hexagonal Ni$_2$SeS (P$\bar{6}$m2, hexagonal); GGA-PBE; DOS near E$_F$ (about ±0.2 eV): 0.654 states/eV per atom; ⟨v$_F$⟩: 3.465 10⁵ m/s